Computed values

## otherwise clean adatom-terminated Ge(111)(2×2), reaction F* + H* → HF(g) (recombinative desorption) at an adatom and the nearest rest atom (Ge-F and Sn-H), 1.66 nm² slab cell
HSE06-D3(BJ)//r²SCAN+rVV10 results
remark: not checked against measurements
reaction energy (to the separated products): 0.71 eV
reaction energy (to the adsorbed products, before desorption): 0.46 eV
desorption energy of the gaseous product: 0.25 eV

## wurtzite GaN (P63mc), P on N's site next to interstitial N, charge -1, C1 symmetry, local vibrational mode: the 3rd highest of 3 found about its light atoms, shared by the defect's P and N, in a phonon gap
r2SCAN results
share of the mode's kinetic energy (on the defect's P): 0.32
share of the mode's kinetic energy (on the defect's N): 0.21
share of the mode's kinetic energy (on a Ga 2.16 Å from the defect's P): 0.13
share of the mode's kinetic energy (on a Ga 2.15 Å from the defect's P): 0.08
share of the mode's kinetic energy (on a Ga 1.98 Å from the defect's N): 0.07
share of the mode's kinetic energy (on a Ga 1.82 Å from the defect's N): 0.06